Relaxed structures from a DFT study of the reaction O-H* + SiMeCl3 → O-SiMeCl2* + HCl (first ligand exchange) on hydroxylated monoclinic HfO2(-111), with 2.3 terminal OH and 2.3 bridging OH per nm²

They can include metastable forms, forms that only their symmetry keeps from distorting, and reference structures, such as a clean host or a free molecule. Many lattices were held, and may come from another functional. Learned potentials proposed many of the starting structures, and made any amorphous part.

A slab (1 C, 3 Cl, 15 H, 36 Hf, 78 O and 1 Si atoms), relaxed in r2SCAN+rVV10 with the first 45 atoms held:
134
Lattice="11.8704 0 0 -4.9449 11.0328 0 0 0 27.5" pbc="T T F"
H 5.751 0.775 6.004
H 0.148 4.439 6
H 6.411 8.122 6.001
O 6.536 0.742 6.556
O 0.933 4.409 6.553
O 7.196 8.091 6.554
H 7.313 2.317 6.789
H 1.708 5.995 6.787
H -3.897 9.674 6.787
O 7.827 3.063 7.194
O 2.221 6.74 7.193
O -3.384 10.418 7.194
O 10.59 0.437 7.717
O 4.985 4.115 7.717
O -0.62 7.793 7.717
O 4.18 0.523 7.891
O -1.425 4.201 7.891
O 4.84 7.878 7.891
O 1.743 1.992 8.309
Hf 9.5 2.307 8.263
O 8.008 5.67 8.308
Hf 3.895 5.984 8.263
O 2.403 9.348 8.307
Hf -1.71 9.662 8.263
Hf 6.26 0.164 8.485
O 8.253 0.694 8.528
Hf 3.756 2.563 8.468
Hf 0.655 3.841 8.484
O 2.648 4.372 8.528
Hf -1.849 6.241 8.467
Hf 6.92 7.519 8.484
O -2.957 8.05 8.527
Hf 4.416 9.918 8.467
Hf 0.508 0.409 8.787
Hf 6.774 4.087 8.787
Hf 1.168 7.764 8.787
O 5.817 2.116 9.188
O 0.213 5.793 9.187
O 6.478 9.47 9.187
O -0.556 2.245 9.378
O 5.71 5.923 9.378
O 0.104 9.6 9.378
O 8.502 3.201 9.728
O 2.897 6.879 9.728
O -2.708 10.556 9.728
O 3.704 2.768 10.432
O -1.909 6.457 10.435
O 4.367 10.127 10.438
O 6.615 0.152 10.79
O 1.006 3.828 10.774
O 7.275 7.516 10.793
O 0.208 0.295 10.943
O 6.475 3.977 10.938
O 0.86 7.656 10.939
Hf 5.495 1.977 11.293
Hf -0.12 5.659 11.288
Hf 6.15 9.339 11.302
Hf -0.267 2.281 11.537
Hf 5.997 5.96 11.539
O 4.221 0.415 11.599
O -1.387 4.091 11.592
O 4.884 7.766 11.606
Hf 0.386 9.641 11.56
O 9.629 1.678 11.689
Hf 8.512 3.491 11.748
O 4.024 5.36 11.671
Hf 2.902 7.17 11.744
O -1.593 9.04 11.685
Hf -2.694 10.853 11.754
Hf 8.367 0.111 11.995
Hf 2.755 3.799 11.972
Hf -2.855 7.475 11.998
O 1.773 1.8 12.341
O 8.036 5.476 12.348
O 2.425 9.152 12.335
O 7.237 1.948 12.51
O 1.624 5.624 12.488
O -3.972 9.314 12.537
O 4.551 3.002 12.84
O -1.076 6.675 12.843
O 5.201 10.318 12.868
O -0.265 2.584 13.554
O 6.004 6.236 13.573
O 0.37 9.913 13.59
O 8.8 3.538 13.908
O 3.197 7.172 13.887
O -2.38 10.903 13.937
O 2.433 3.677 14.063
O -3.204 7.34 14.115
O 3.092 11.015 14.085
Hf 1.472 1.71 14.484
Hf 7.744 5.351 14.489
Hf 2.119 9.027 14.468
O -0.012 5.077 14.741
O 5.59 1.398 14.78
Hf 7.594 1.927 14.793
Hf 4.493 3.221 14.802
Hf 1.979 5.608 14.787
Hf -1.117 6.89 14.807
Hf -3.588 9.333 14.788
Hf 5.149 10.565 14.85
O 0.229 0.13 14.895
O 6.299 8.749 14.874
Hf -1.26 3.476 15.026
O 6.51 3.774 14.986
Hf 4.99 7.149 15.019
O 0.9 7.442 14.981
Hf -0.592 10.837 15.124
O -1.55 8.892 15.348
O 9.667 1.587 15.37
O 4.063 5.261 15.406
O 3.907 8.965 15.496
O 3.247 1.706 15.557
O -2.351 5.337 15.576
O 0.416 2.725 16.075
O 6.662 6.336 16.124
O 1.18 10.045 16.051
H 0.938 3.475 16.479
H 1.691 10.796 16.462
H 7.197 6.987 16.596
O 7.352 1.32 16.726
O 1.709 4.994 16.716
O -3.746 9.377 16.861
H 8.163 1.284 17.243
H 2.511 4.952 17.245
Cl 5.354 10.276 17.762
Cl -0.718 10.929 17.922
Si 7.393 9.946 18.135
H 3.066 0.457 18.155
Cl 1.094 0.833 18.651
H 7.116 7.889 19.429
C 7.51 8.888 19.633
H -3.311 8.789 19.925
H 6.954 9.318 20.469

A slab (1 C, 2 Cl, 14 H, 36 Hf, 78 O and 1 Si atoms), relaxed in r2SCAN+rVV10 with the first 45 atoms held:
132
Lattice="11.8704 0 0 -4.9449 11.0328 0 0 0 27.5" pbc="T T F"
H 5.751 0.775 6.004
H 0.148 4.439 6
H 6.411 8.122 6.001
O 6.536 0.742 6.556
O 0.933 4.409 6.553
O 7.196 8.091 6.554
H 7.313 2.317 6.789
H 1.708 5.995 6.787
H -3.897 9.674 6.787
O 7.827 3.063 7.194
O 2.221 6.74 7.193
O -3.384 10.418 7.194
O 10.59 0.437 7.717
O 4.985 4.115 7.717
O -0.62 7.793 7.717
O 4.18 0.523 7.891
O -1.425 4.201 7.891
O 4.84 7.878 7.891
O 1.743 1.992 8.309
Hf 9.5 2.307 8.263
O 8.008 5.67 8.308
Hf 3.895 5.984 8.263
O 2.403 9.348 8.307
Hf -1.71 9.662 8.263
Hf 6.26 0.164 8.485
O 8.253 0.694 8.528
Hf 3.756 2.563 8.468
Hf 0.655 3.841 8.484
O 2.648 4.372 8.528
Hf -1.849 6.241 8.467
Hf 6.92 7.519 8.484
O -2.957 8.05 8.527
Hf 4.416 9.918 8.467
Hf 0.508 0.409 8.787
Hf 6.774 4.087 8.787
Hf 1.168 7.764 8.787
O 5.817 2.116 9.188
O 0.213 5.793 9.187
O 6.478 9.47 9.187
O -0.556 2.245 9.378
O 5.71 5.923 9.378
O 0.104 9.6 9.378
O 8.502 3.201 9.728
O 2.897 6.879 9.728
O -2.708 10.556 9.728
O 3.701 2.766 10.434
O -1.906 6.448 10.434
O 4.361 10.123 10.44
O 6.616 0.15 10.787
O 1.005 3.828 10.779
O 7.27 7.512 10.79
O 0.208 0.296 10.941
O 6.473 3.975 10.938
O 0.864 7.655 10.937
Hf 5.496 1.978 11.293
Hf -0.115 5.656 11.292
Hf 6.142 9.341 11.306
Hf -0.269 2.279 11.542
Hf 5.996 5.957 11.54
Hf 0.392 9.637 11.545
O 4.224 0.415 11.606
O -1.382 4.091 11.609
O 4.883 7.768 11.623
O 9.626 1.682 11.679
O 4.018 5.362 11.671
O -1.589 9.04 11.68
Hf -2.695 10.857 11.747
Hf 8.511 3.491 11.75
Hf 2.901 7.172 11.751
Hf 8.367 0.112 12.003
Hf 2.754 3.797 11.979
Hf -2.851 7.469 11.983
O 1.769 1.802 12.346
O 8.035 5.475 12.346
O 2.424 9.151 12.354
O 7.24 1.945 12.51
O 1.626 5.626 12.497
O -3.97 9.308 12.518
O 4.552 3.011 12.837
O -1.066 6.682 12.843
O 5.205 10.356 12.867
O -0.272 2.55 13.568
O 5.986 6.199 13.573
O 0.379 9.908 13.573
O 8.795 3.536 13.912
O 3.183 7.192 13.907
O -2.406 10.895 13.909
O 2.426 3.666 14.073
O -3.199 7.327 14.09
O 3.084 11.006 14.1
Hf 1.468 1.695 14.502
Hf 7.734 5.352 14.497
Hf 2.115 9.037 14.505
O 5.594 1.397 14.74
O -0.016 5.075 14.735
O 6.254 8.741 14.739
Hf -3.611 9.297 14.743
Hf 7.59 1.928 14.799
Hf 4.494 3.219 14.801
Hf 1.977 5.605 14.796
Hf -1.121 6.89 14.809
Hf 5.146 10.561 14.863
O 0.251 0.091 14.962
Hf -1.264 3.473 15.03
O 6.508 3.772 15.01
Hf 4.99 7.149 15.016
O 0.892 7.449 15.001
Hf -0.604 10.834 15.044
O -1.563 8.921 15.342
O 9.659 1.586 15.375
O 4.053 5.253 15.401
O 3.268 1.681 15.547
O 3.903 8.983 15.55
O -2.35 5.338 15.571
O 0.41 2.716 16.085
O 6.669 6.381 16.103
O 1.067 10.069 16.095
H 0.929 3.462 16.495
H 7.195 7.097 16.511
H 1.588 10.818 16.498
O 7.316 1.318 16.724
O 1.697 4.999 16.722
O -3.887 8.852 16.76
H 8.106 1.273 17.272
H 2.49 4.956 17.263
Cl 5.669 10.509 17.767
Si -4.265 9.701 18.041
Cl 1.941 0.282 18.217
H 6.862 7.917 19.53
C 7.55 8.762 19.618
H -3.324 8.375 19.85
H 7.222 9.395 20.446
